Calculated properties

the Bethe-Salpeter equation (on r²SCAN's bands, from G0W0's gap) gives SiBPO6 (P2_12_12_1) (gap: G0W0) a theoretical photon energy of the first bright exciton (counted from G0W0's gap) of 10.05 eV.
the Bethe-Salpeter equation (on r²SCAN's bands, from G0W0's gap) gives M-type lutetium tantalate (gap: G0W0) a theoretical photon energy of the first bright exciton (counted from G0W0's gap) of 5.97 eV.
the Bethe-Salpeter equation (on r²SCAN's bands, from G0W0's gap) predicts that LiSr2ReO6 (I4/m) (gap: G0W0) has a theoretical photon energy of the first bright exciton (counted from G0W0's gap) of 3.21 eV.
the Bethe-Salpeter equation (on r²SCAN's bands, from G0W0's gap) predicts that magnesium hexafluorosilicate (MgSiF6) (P312) (gap: G0W0) has a theoretical photon energy of the first bright exciton (counted from G0W0's gap) of 11.88 eV.